First-principles data

With r²SCAN+SOC, we obtain for scandium incorporated on the titanium sublattice (ScTi) in tetragonal Al2Cu2Pd2TiZr (space group #115) (1 in 4) (remark: doubtful: it includes the strain energy of another functional's geometry) a substitution energy of -0.49 eV.
Calculations on thallium incorporated on the indium sublattice (TlIn) in InAg2MgF7 weberite (1 in 4) with MACE-MPA-0 (machine-learned potential) yield a substitution energy of 2.71 eV.
Calculations on aluminum incorporated on the boron sublattice (AlB) in hexagonal manganese diboride (space group #191) (1 in 16) with PET-OMat-S (machine-learned potential) yield a substitution energy of 3.25 eV.
With PET-OMat-S+D3(BJ) (machine-learned potential), we obtain for germanium incorporated on the sulfur sublattice (GeS) (site 3 of 3) in monoclinic hafnium trisulfide (space group #11) (1 in 24) a substitution energy of 4.06 eV.
With r²SCAN+rVV10, we obtain for iron incorporated on the silicon sublattice (FeSi) in tetragonal HfCo2Si2 (space group #139) (1 in 10) a substitution energy of 2.87 eV.
With r2SCAN, we obtain for germanium incorporated on the aluminum sublattice (Ge_{Al}) in cubic aluminium vanadate (space group #216) (1 in 8) a substitution energy of 5.33 eV.
Calculations on lead incorporated on the strontium sublattice (PbSr) in orthorhombic SrH2O2 (space group #62) (1 in 8) with PET-OMat-S+D3(BJ) (machine-learned potential) yield a substitution energy of 4.26 eV.
Calculations on lead incorporated on the magnesium sublattice (PbMg) in tetragonal Au5MgSr (space group #119) (1 in 4) with r2SCAN yield a substitution energy of 1.33 eV.
Calculations on titanium incorporated on the tungsten sublattice (TiW) (site 1 of 2) in trigonal Mo2W2Ta3P7 (space group #156) (1 in 6) with HSE06 (remark: doubtful: it includes the strain energy of another functional's geometry) yield a substitution energy of -1.83 eV.
With r²SCAN+SOC, we obtain for indium incorporated on the cadmium sublattice (InCd) in trigonal Cd2RaSb2 (space group #164) (1 in 12) (remark: doubtful: it includes the strain energy of another functional's geometry) a substitution energy of 0.49 eV.
With LDA, we obtain for carbon incorporated on the nitrogen sublattice (CN) (site 3 of 5) in trigonal Ga5InN5Sb (space group #156) (1 in 15) (remark: doubtful: it includes the strain energy of another functional's geometry) a substitution energy of 3.41 eV.
Calculations on cadmium incorporated on the ruthenium sublattice (CdRu) in cubic Sn7Ru3 (space group #229) (1 in 12) with PBEsol (remark: doubtful) yield a substitution energy of 0.94 eV.
With HSE06, we obtain for tin incorporated on the gallium sublattice (SnGa) in tetragonal GaCuY2 (space group #123) (1 in 8) (remark: doubtful: it includes the strain energy of another functional's geometry) a substitution energy of -0.19 eV.
Calculations on tin incorporated on the gallium sublattice (SnGa) in tetragonal GaCa5Ge2 (space group #140) (1 in 4) with HSE06 yield a substitution energy of -1.28 eV.
Calculations on platinum incorporated on the nickel sublattice (PtNi) in tetragonal Ni2ZrHfGe4 (space group #99) (1 in 8) with r2SCAN yield a substitution energy of -0.14 eV.
Calculations on copper incorporated on the aluminum sublattice (CuAl) in sodalite-type tetracalcium trialuminate (1 in 12) with HSE06 yield a substitution energy of 8.08 eV.
Calculations on selenium incorporated on the tellurium sublattice (SeTe) (4-fold site) in triclinic TiZrTe3 (space group #2) (1 in 18) with AM05 (remark: doubtful: it includes the strain energy of another functional's geometry) yield a substitution energy of -0.74 eV.
Calculations on antimony incorporated on the selenium sublattice (SbSe) in cubic ordered Mg0.25Cd0.75Se (space group #215) (1 in 16) with SevenNet-0 (machine-learned potential) yield a substitution energy of 1.48 eV.
Calculations on nickel incorporated on the cobalt sublattice (NiCo) in rhombohedral CoMn3Si4 (space group #146) (1 in 4) with r2SCAN yield a substitution energy of 0.03 eV.
With PBEsol, we obtain for Hg substituting for Tl in MgTl2CoF6 (space group Fm-3m) (1 in 6) a substitution energy of 1.96 eV.
Calculations on tin incorporated on the antimony sublattice (SnSb) in hexagonal Pd3Ca2Sb (space group #194) (1 in 6) with PBEsol yield a substitution energy of 0.24 eV.
With optB88-vdW, we obtain for lead incorporated on the gallium sublattice (PbGa) in cubic GaNi4Zr (space group #216) (1 in 4) (remark: doubtful: it includes the strain energy of another functional's geometry) a substitution energy of 1.35 eV.
With PBEsol, we obtain for tantalum incorporated on the tin sublattice (TaSn) in perovskite calcium tin oxide (1 in 8) a substitution energy of -3.35 eV.
Calculations on gallium incorporated on the aluminum sublattice (GaAl) in tetragonal AlY2Mg (space group #123) (1 in 8) with r²SCAN+SOC (remark: doubtful: it includes the strain energy of another functional's geometry) yield a substitution energy of -0.32 eV.
With HSE06, we obtain for Co substituting for Pd in SrPd4In (space group F-43m) (1 in 16) a substitution energy of 0.28 eV.
With r2SCAN, we obtain for Ca substituting for Ba in Ba2AuSb (space group P4/mmm) (1 in 16) a substitution energy of 0.42 eV.
With PBEsol, we obtain for manganese incorporated on the scandium sublattice (MnSc) in 3R-CuScO2 (1 in 13) a substitution energy of 5.34 eV.
With HSE06, we obtain for arsenic incorporated on the niobium sublattice (AsNb) in β-niobium subcarbide (space group #162) (1 in 18) a substitution energy of 3.65 eV.
Calculations on Pb substituting for Ga in SC16 GaAs (space group Pa-3) (1 in 16) with WC (remark: doubtful: it includes the strain energy of another functional's geometry) yield a substitution energy of 1.22 eV.
With MACE-MPA-0 (machine-learned potential), we obtain for Pb substituting for In in La2Ir4InGa3 (space group P-4m2) (1 in 4) a substitution energy of 0.81 eV.
With r2SCAN, we obtain for Ba substituting for Sr in LiSrBi (space group Pnma) (1 in 8) a substitution energy of 0.02 eV.
Calculations on arsenic incorporated on the germanium sublattice (AsGe) in tetragonal NiZrGe (space group #129) (1 in 8) with SevenNet-l3i5 (machine-learned potential) yield a substitution energy of -0.27 eV.